Computed values

## melt-quenched amorphous InGaZnO4 (quench rate 3 K/ps), In atom (bonded to 6 O; 3.63 Å from the defect) at an O vacancy holding two H (charge 0; as two H on metals; the missing O was bonded to 1 In, 1 Ga and 2 Zn; nearest metals Ga at 1.9 Å, Zn at 2.2 Å, In at 2.4 Å, Zn at 2.5 Å and Ga at 3.5 Å)
LAK on r2SCAN geometries results
remark: such values missed their lab check, which had only other elements; a learned potential made the glass
¹¹⁵In quadrupolar coupling constant C_Q: -150 MHz